DFT results

AgBS2, film with its surfaces parallel to the (001) planes, approximately 9 Å thick, indexed in the ordered unit cell, with O on the outermost S sites | DFT-r2SCAN | theoretical smallest valence-to-conduction band gap at the same k-point 2.307 eV
IrAlF6 [R-3, rhombohedral], (10-10) facet, 4.3 Å thick | HISS | theoretical smallest valence-to-conduction band gap at the same k-point 4.127 eV
InGa3Te2Se2 [Cm] | DFT (LDA) | theoretical smallest valence-to-conduction band gap at the same k-point 0.370 eV
Zn2WO4 [C2/c, monoclinic], (0 0 1) facet, 6.5 Å thick | DFT-HSE06 (remark: doubtful: the cells may differ in a second way, such as a distortion that only some of them made, so their differences needn't come from the stated change) | theoretical smallest valence-to-conduction band gap at the same k-point 2.754 eV
Cs2MgCl4 [I4/mmm, tetragonal], (1 0 0) facet, 7.6 Å thick | DFT (LDA) | theoretical smallest valence-to-conduction band gap at the same k-point 4.577 eV
ScGaN2 [R-3m], (10-10) surface, 3.6 Å film | DFT-HSE06 | theoretical smallest valence-to-conduction band gap at the same k-point 2.265 eV
PtTeSe4 [P-1], sheet, 3 layers | r2SCAN+D3(BJ) | theoretical smallest valence-to-conduction band gap at the same k-point 0.531 eV
La2LuScO6 [P3m1], (11-20) surface, 5.6 Å film | sX-LDA | theoretical smallest valence-to-conduction band gap at the same k-point 3.623 eV
rock salt PbPo, (0 0 1) facet, 16.4 Å thick | HSE12s | theoretical smallest valence-to-conduction band gap at the same k-point 0.706 eV
Sr2Ca2Bi2S [I4/mmm], (100) surface, 10.3 Å film | HSE12 | theoretical smallest valence-to-conduction band gap at the same k-point 1.222 eV
PtS2Cl2 [C2/m, monoclinic], 2D slab, 2L | HISS | theoretical smallest valence-to-conduction band gap at the same k-point 1.796 eV
ZrSnS4 [Cm], sheet, 4 layers | HSE06+D3 | theoretical smallest valence-to-conduction band gap at the same k-point 1.768 eV
Hf2CN4 [P-3m1], (11-20) surface, 5.3 Å film | DFT-HSE06 | theoretical smallest valence-to-conduction band gap at the same k-point 2.857 eV
HgIn4P4S [R3m, rhombohedral] | DFT-HSE06 | theoretical smallest valence-to-conduction band gap at the same k-point 1.126 eV
La3CuO6, film with its surfaces parallel to the (110) planes, approximately 10 Å thick, indexed in the ordered unit cell, with S on the outermost O sites | HSEsol | theoretical smallest valence-to-conduction band gap at the same k-point 1.455 eV
Ra2TlTaO6 [Fm-3m], (110) surface, 6.0 Å film | DFT-HSE06 | theoretical smallest valence-to-conduction band gap at the same k-point 1.872 eV